B3LYP-D4/C-PCM with 12 explicit outer waters predicts that [Hf(C7H4O3)(OH)2(H2O)3](aq) (capped trigonal prismatic, singlet, ligand bound by 1 carboxyl O and 1 phenolic O; ligand, in any protonation state: salicylate) has a mean bond length from Hf to the ligand's phenolic O of 2.091 Å, a mean bond length from Hf to the ligand's carboxyl O of 2.169 Å, a mean bond length from Hf to hydroxide of 2.066 Å, a mean bond length from Hf to water of 2.313 Å, a number of hydrogen bonds donated to the outer waters of 8 and a number of hydrogen bonds accepted from the outer waters of 6.
r2SCAN+rVV10 gives a shorted capacitor of wurtzite AlN (0001) between Al(111) electrodes (8 cation planes thick, fcc Al strained to fit the film, abrupt single-domain model, polarized from bottom to top, with one N vacancy in the layer of cation plane 2 from the bottom, one per 58 Å², neutral cell, planes counted from the interface that the polarization points away from) (remark: not checked against measurements; an electrode reconstructed) a density of states at the Fermi level in cation plane 7 of 0.0041 per eV per cation and a density of states at the Fermi level in cation plane 8 of 0.033 per eV per cation.
DFT (r2SCAN) predicts that an O atom (bonded to 2 In and 1 Ga; 3.01 Å from the defect) at an O vacancy holding two H (charge +2; as one H on metal and a hydroxyl; the missing O was bonded to 2 In and 2 Ga; nearest metals Ga at 2.0 Å, In at 2.3 Å, Ga at 2.3 Å, In at 3.0 Å and In at 3.3 Å) in amorphous In-Ga oxide (In:Ga = 1:1) (remark: such values missed their lab check; a learned potential made the glass) has a quadrupole coupling C_Q of ¹⁷O of 4.94 MHz and a field-gradient asymmetry η of 0.62.
hybrid DFT (HSE06) gives Mg on C's site in C (Fd-3m) (net spin 3 μB at charge +1 and 2 μB at charge 0) a mass-weighted displacement ΔQ between the charge states (+1/0) of 0.40 amu^½ Å and a largest displacement of an atom between the charge states (+1/0) of 0.05 Å.
PBEsol at r2SCAN's lattice predicts that Si_Zr-V_Zr in monoclinic ZrO2 (charge -4, C1 symmetry, local vibrational mode: the 3rd highest of 3, mainly a stretch of O-Si) (remark: its lab check passed, but had no case like this) has a harmonic wavenumber of 850 cm-1.
transition-state theory on ωB97M-V//PBE0-D3(BJ) gives the gas-phase reaction Al(iPr-amd)3 + H2O → Al(OH)(iPr-amd)2 + HiPr-amd (iPr-amd: N,N'-diisopropylacetamidinato) (remark: not checked against measurements; the barrier from the reactants' complex may be much higher) a log10 of the rate per molecule in s⁻¹ under 100 Pa of the co-reactant (300 °C) of -2.5 and a log10 of the rate per molecule in s⁻¹ under 100 Pa of the co-reactant (400 °C) of -1.8.
LAK on r2SCAN geometries predicts that an O atom (bonded to 4 In; 3.28 Å from the defect) at an O vacancy (charge 0; the missing O was bonded to 3 In; nearest metals In at 1.8 Å, In at 2.0 Å, In at 2.6 Å, In at 3.5 Å and In at 3.8 Å) in amorphous In2O3 (remark: such values missed their lab check; a learned potential made the glass; the structure isn't a minimum in HSE06) has a quadrupole coupling C_Q of ¹⁷O of -2.40 MHz.
PBE0-D3(BJ)/SMD//B3LYP-D4 with no outer waters gives the aqueous conversion of [AsO2(HPO4)(OH)]²⁻ (tetrahedral, singlet, ligand bound by 1 phosphoryl O, protonated at phosphoryl O) to [AsO(HPO4)(OH)3]²⁻ (trigonal bipyramidal, singlet, ligand bound by 1 phosphoryl O, protonated at phosphoryl O) (balanced by liquid water; ligand, in any protonation state: phosphate) (remark: not checked against measurements) a standard Gibbs energy change at 25 °C of 23.5 kJ/mol.